Simulation summary

Q: What does LDA give for GeBr4 (P21/c)?
A: The me* is 1.57 mₑ.

Q: What does r2SCAN give for CaHf2O5 (Cmcm) (+1.5% isotropic strain within the (001) plane)?
A: The me* is 1.68 mₑ.

Q: What does PBE+D4 give for Mg3ZnO4 (P3m1) (+1.5% biaxial strain in the (11-20) plane)?
A: The me* is 0.31 mₑ.

Task: estimate the PBEsol result for ScInN2 (R-3m).
Answer: me* 0.69 mₑ

Q: What does PBEsol give for Mn2STe (Pm) (uniaxially strained by -0.75% along [100]) (remark: doubtful: the gap is so narrow that the bands may be inverted)?
A: The me* is 2.37 mₑ.

Q: What does PBE give for Y2InBN4 (Cm) (remark: doubtful: the gap is so narrow that the bands may be inverted)?
A: The me* is 0.38 mₑ.

Q: What does PBE+D3(BJ) give for NaLiClBr (R3m) (uniaxially strained by -2.25% along [0001])?
A: The me* is 0.39 mₑ.

Task: estimate the PBEsol result for RbLiTa2O6 (R32).
Answer: me* 0.46 mₑ

Task: estimate the WC result for HfSi3O8 (C2) (+1.6% axial strain along [001] at fixed cross-section).
Answer: me* 0.76 mₑ

Q: What does r2SCAN give for SrCaSn2O6 (Fm-3m)?
A: The me* is 0.23 mₑ.

Q: What does PBE+D3 give for Ga3AlP4 (Amm2) (at 4.5 GPa) (remark: doubtful)?
A: The me* is 0.40 mₑ.

Q: What does PBEsol give for Rb6ClBr5 (C2/m) (+1% isotropic strain within the (100) plane)?
A: The me* is 0.32 mₑ.